Calculated properties

crystal; space group; system; functional; result
cubic Laves phase PuIr₂; -; Sc(Pu), 1 of 8 replaced; rVV10; "average DOS within approximately ±0.4 eV of the Fermi level 2.087 states/eV per atom; electron spin polarization in an energy window around EF 70.04 %; net spin magnetization integrated over the cell 33.78 Bohr magnetons; largest local magnetic moment (spin contribution) 4.891 Bohr magnetons"
intermetallic Ta₅Mo; P3̄m1, no. 164; vanadium substituting for Mo, 1 of 6 replaced; HISS; average DOS within approximately ±0.4 eV of the Fermi level 0.863 states/eV per atom
intermetallic HfTi₂Al₄; I4/mmm, no. 139; (1 0 1) surface plane, 12.4 Å thin film; LDA; calculated energy band gap 0.0 eV
UB₂O₆; C2, no. 5; -; HSE06+D3(BJ); calculated minimum direct energy gap 4.781 eV